DFT results

amorphous SiO₂ slab bearing 1.4 free OH groups per square nanometer, one impact of a neutral 15 eV Ar atom, incident along the normal, aimed at a point 0.1 Å from the highest Si atom, on a line that passes 1.28 Å from O at the top and 1.96 Å from H 0.1 Å above the top, slab at 0 K, at the moment of the greatest force on the projectile; r2SCAN molecular dynamics (remark: one trajectory, not a mean; a learned potential made the glass); force acting on the projectile: 18.5 eV/Å; d(projectile–nearest Si): 1.76 Å; depth of the projectile relative to the highest host atom (positive below, negative above): -0.65 Å; E_kin of the projectile: 2.36 eV
bare m-HfO₂(1̄11) surface, one impact of a neutral 50 eV Ar atom, incident along the normal, on a line that passes 0.80 Å from O 1.2 Å below the top and 1.59 Å from Hf 1.2 Å below the top, slab at 0 K, at the moment of the greatest force on the projectile; r2SCAN molecular dynamics (remark: one trajectory, not a mean); force acting on the projectile: 38.1 eV/Å; d(projectile–nearest O): 1.59 Å; depth of the projectile relative to the highest host atom (positive below, negative above): 0.55 Å; E_kin of the projectile: 16.77 eV